Calculated properties

Task: estimate the r2SCAN meta-GGA result for the substitutional-interstitial Si-C pair (Si on the Ru site) in Ru (P63/mmc) (supercell: 96 sites, separation: 2.05 Å, shared host neighbors: none, Ru neighbors of C: 5).
Answer: change in relaxation volume upon pair formation -0.7 Å3, max. displacement of a matrix atom 0.12 Å, partial charge on silicon from Bader analysis 0.82 e, closest Si-Ru contact 2.47 Å, displacement of Si from the ideal lattice site 0.25 Å and partial charge on carbon from Bader analysis -1.14 e

Q: What does HSE06 hybrid DFT give for a Ru dopant on an Al site in α-Al2O3 (R-3c) (charge +1, spin 1, about C1 symmetry, nucleus: O with 3 Al at 1.86 to 2.02 Å and 1 Ru at 1.95 Å, 1.95 Å from the atom with the most spin)?
A: The ¹⁷O principal hyperfine coupling constant (smallest in magnitude) is -2.82 MHz, the principal component of A(¹⁷O) with the second-largest magnitude is 5.36 MHz, the largest-magnitude principal value of the ¹⁷O hyperfine tensor is -10.7 MHz and the core contribution to the ¹⁷O Fermi contact term is 4.60 MHz.

Task: estimate the r2SCAN on HSE06 geometries result for a defect pair of a F dopant on an O site and an Al dopant on a Si site in zircon (ZrSiO4) (charge -1, spin 1/2, about Cs symmetry, nucleus: O with 1 Si at 1.61 Å and 2 Zr at 2.19 to 2.21 Å, 2.21 Å from the atom with the most spin, mean of 2 alike) (remark: in a test radical the isotropic part was over 25% off the all-electron value).
Answer: isotropic ¹⁷O HFCC 1.97 MHz and axial component of the ¹⁷O hyperfine tensor, (A∥ − A_iso)/2 -1.09 MHz

Q: What does DD-RSH-CAM give for a H dopant on a P site in GaAl3P4 (P-43m) (ordered alloy)?
A: The nearest-neighbor H-Al distance (charge state -2) is 1.70 Å and the displacement of H from the lattice site in charge state -2 is 1.69 Å.

Task: estimate the transition-state theory with Eckart tunneling on r2SCAN-D4//ωB97X-D3(BJ) result for the gas-phase ligand exchange PtH(MeCp)(CH3)2 + AlH3 → PtH2(MeCp)(CH3) + AlH2(CH3) (remark: not checked against measurements).
Answer: decadic logarithm of the reaction rate constant in cm³ per molecule per second at 100 °C in the high-pressure limit -16.9, decadic logarithm of the reaction rate constant in cm³ per molecule per second at 200 °C in the high-pressure limit -16.3, decadic logarithm of the reaction rate constant in cm³ per molecule per second at 300 °C in the high-pressure limit -15.9 and decadic logarithm of the reaction rate constant in cm³ per molecule per second at 400 °C in the high-pressure limit -15.6

Task: estimate the DFT (PBEsol) result for polar orthorhombic HfO2 (space group Pca2_1) with 6.25% of the cations replaced by La and 6.25% by Nb ((001) film, -2% biaxial strain, Hf28La2Nb2O64 SQS cell, homogeneous polarization switching via Pbcm with O crossing the cation planes) (remark: the same calculation in r2SCAN+rVV10 missed its lab check; real films switch at far lower fields).
Answer: intrinsic coercive field from the maximum slope of the switching path, forward 17.8 MV/cm and E_c,int from the path's maximum slope, backward direction 16.0 MV/cm

Q: What does DFT (PBEsol) give for hydrogen interstitial at the 60-degree dislocation with a 1/2⟨110⟩ Burgers vector in Ir (Fm-3m) (b = 1/2⟨110⟩, ξ ∥ ⟨110⟩, (111) glide plane, defect repeated periodically every 8.1 Å along the line)?
A: The distance of the lowest-energy site from the dislocation core centre is 2.7 Å.

Q: What does HSE06 hybrid DFT give for a defect pair of a Ta dopant on a Sn site and a Ga dopant on a Sn site in rutile SnO2 (most favourable atomic arrangement for each defect charge) (remark: the supercell may bias an open shell's anisotropy; not checked against measurements)?
A: The rate of change of the formation energy with equibiaxial tensile strain in (001), charge +1, Fermi level at the top of the valence band is 57 meV/% and the formation energy change per unit tensile strain under [100] uniaxial stress, q = +1, E_F at the valence band maximum is 12 meV/%.

Q: What does DD-PBE0 on r2SCAN geometries give for amorphous Y2Si2O7 with one added La atom (q = +2, midgap Fermi level, mean over the most stable site in each supercell) (remark: not checked against measurements; a learned potential made the glass; charge or spin leaves the guest in some cells)?
A: The formation energy with μ_La set to the energy of an isolated La atom is -7.06 eV.

Task: estimate the HSE06-D3(BJ)//r2SCAN+rVV10 with a ωB97M-V cluster correction result for the etch step (*N)2(*NH)SiCl + HCl(g) + H2O(g) → (*N)(*NH)SiCl2 + *NH + H2O(g) (HCl breaking the Si-N back bond (to *N), with H2O as the proton's relay) on NH2/NH-terminated β-Si3N4(0001) (6.0 NH2/nm², 6.0 NH/nm²) (1.50 nm² surface cell) (remark: r2SCAN+rVV10 missed its lab check on barriers; a higher saddle may lie on the way).
Answer: TS energy relative to isolated reactants 1.56 eV and activation barrier in the backward direction from an intermediate 0.39 eV

Q: What does LAK on r2SCAN geometries give for a Zn atom (bonded to 4 O; 3.98 Å from the defect) (the higher in coupling of 2 such) at an O vacancy holding one H (charge -1; as H on metal; the missing O was bonded to 1 Ga and 2 Zn; nearest metals Zn at 1.2 Å, Zn at 1.8 Å, Ga at 1.9 Å, Zn at 3.3 Å and Ga at 3.8 Å) in amorphous InGaZnO4 of low density (5.53 g/cm³) (remark: such values missed their lab check; a learned potential made the glass; it may ionize in a larger cell; metals trap two of the electrons, and in HSE06 such forms are almost never as stable as charge +1)?
A: The ⁶⁷Zn quadrupole coupling C_Q (eQV_zz/h) is 26.4 MHz.

Q: What does HISS give for a defect pair of a vacant O site and a Sr dopant on a Hf site in monoclinic HfO2 (3-fold Hf-coordinated O site, mean distance 2.08 Å, total magnetic moment 1 μB for q = +1 and 0 μB for q = 0) (remark: one charge is never the lowest (negative U); the host itself traps this carrier about as well; this method missed its lab check)?
A: The (+1/0) level relative to the valence band maximum is 1.02 eV and the (+1/0) level's depth below the conduction band minimum is 5.56 eV.